- zincblende SeZn (space group F4̄3m), uniaxial [110] strain of +1.5%: PBEsol theoretical electronic band gap 1.17 eV [lab value: unstrained SeZn (F-43m): band gap = 2.7 eV (bulk)]